r2SCAN+rVV10 predicts that a Si atom (bonded to 4 H, and to O of the surface) of intact adsorbed SiH4 on clean m-HfO2(-111) (adsorbate coverage of 0.76 per nm²) (remark: at best metastable, as a reacted form is lower) has a shortest bond length Si-H of 1.48 Å, a longest bond length Si-H of 1.65 Å, a bond length Si-O (to the surface) of 1.73 Å and a height above the adsorbate-free surface's top heavy atom of 1.1 Å.